Calculated properties

According to r2SCAN+U, NaCr$_{3}$O$_{8}$ [C2/m, No. 12] has a ΔH$_{f}$ of -1.92 eV/atom.
At the r2SCAN level, MnSc$_{4}$Se$_{7}$ [Cm, No. 8] shows a ΔH$_{f}$ of -1.71 eV/atom.
At the r2SCAN level, Zr$_{5}$In$_{2}$C$_{3}$ [R$\bar{3}$m, No. 166] shows a ΔH$_{f}$ of -0.88 eV/atom.
According to r2SCAN, BaZnOTe [Cmcm, No. 63] has a ΔH$_{f}$ of -1.79 eV/atom.